DFT results

rev-vdW-DF2 run on SiCl₄ (No. 15) finished: photon energy at which the absorption coefficient reaches 10 μm⁻¹ = 5.906 eV, R(589 nm) = 8.172 %, refractive index at 589 nm = 1.801, extinction coefficient k at 589 nm = 0.000, refractive index at 193 nm = 2.374, extinction coefficient k at 193 nm = 0.232
GGA-PBEsol run on InAl3As3P (Amm2) finished: photon energy at which the absorption coefficient reaches 10 μm⁻¹ = 2.343 eV, R(589 nm) = 35.44 %, refractive index at 589 nm = 3.923, extinction coefficient k at 589 nm = 0.263, refractive index at 193 nm = 1.122, extinction coefficient k at 193 nm = 2.555
GGA-PBEsol run on defect chalcopyrite MnGa₂Se₄, [001] axis strained by +1%, remaining dimensions unchanged finished: photon energy at which the absorption coefficient reaches 10 μm⁻¹ = 2.213 eV, R(589 nm) = 32.89 %, refractive index at 589 nm = 3.666, extinction coefficient k at 589 nm = 0.281, refractive index at 193 nm = 1.864, extinction coefficient k at 193 nm = 1.987
r²SCAN+rVV10 run on ZrS₂O₈ (No. 12), cell parameters taken from PtS₂O₈ finished: photon energy at which the absorption coefficient reaches 10 μm⁻¹ = 4.766 eV, R(589 nm) = 8.282 %, refractive index at 589 nm = 1.808, extinction coefficient k at 589 nm = 0.000, refractive index at 193 nm = 1.893, extinction coefficient k at 193 nm = 0.196